Simulation summary

RPBE on r2SCAN geometries predicts that Ag diffusion by exchange with a vacancy in intermetallic RhAl in Pm-3m (on Al's site, paired with a vacancy of Al) (remark: not checked against measurements) has a solute–vacancy binding enthalpy at 0 K (positive when the pair is bound) of -0.14 eV.